We ran ωB97X-D3(BJ) on gaseous H2O2⁺ (doublet, cation of: hydrogen peroxide) and found that its net charge on each OH group from Hirshfeld population analysis is 0.5 e and its Hirshfeld spin per OH unit is 0.50.